First-principles data

Task: estimate the LAK on r2SCAN geometries result for an H atom (neighbours Ga at 1.62 Å (which has 3 O), Zn at 1.92 Å (4 O); nearest O at 2.48 and 2.65 Å) at an O vacancy holding two H (charge +2; as one H on metal and a hydroxyl; the missing O was bonded to 2 In, 1 Ga and 1 Zn; nearest metals Zn at 2.0 Å, Ga at 2.1 Å, In at 2.6 Å, In at 2.7 Å and Ga at 3.3 Å) in a-InGaZnO$_{4}$ (low density, 4.75 g/cc) (remark: such values missed their lab check, which had only other elements; a learned potential made the glass).
Answer: electric quadrupole coupling constant C_Q of the ²H nucleus 0.074 MHz and quadrupolar asymmetry 0.17